DFT results

PbSnSSe [P3m1, no. 156]
functional: LDA
remark: doubtful: the average over energy may be far from the value at the Fermi level itself, and can even change the other way
average DOS within approximately ±0.4 eV of the Fermi level: 0.071 states/eV per atom